DFT (PBE) predicts that B1 Na1 Ni3 (space group P6/mmm, hexagonal) has a unit-cell parameter a of 5.141 Å and a lattice parameter c of 5.085 Å.
DFT (PBE) gives GeSi2N4 (space group P21/m) (-0.8% biaxial strain in the (001) plane) a unit-cell parameter a of 7.727 Å, a cell parameter along the b axis of 2.959 Å, a lattice parameter c of 7.839 Å, a ρ_calc of 3.929 g/cc, an average nearest-neighbor distance of 1.753 Å and a minimum first-shell distance around N of 1.736 Å.